thermal ALD of NbSi2 on Si-terminated NbSi2(10-12) using NbCl5, SiHCl3 and H2 in sequence, doses: 10 Pa for 2 s then 100 Pa for 10 s then 100 Pa for 10 s, with 5 s purges
functional: a mean-field microkinetic model on optB88-vdW//rev-vdW-DF2 (worse than guessing on published processes)
remark: this model missed its lab check; some by-products' volatility is assumed; saturation is unsure, as dense layers rebuild the surface; etching; that may be false, as this functional puts deposition too far uphill
net Nb growth per cycle at 200 °C: -2.3 atoms/nm²
net Si growth per cycle at 200 °C: -4.6 atoms/nm²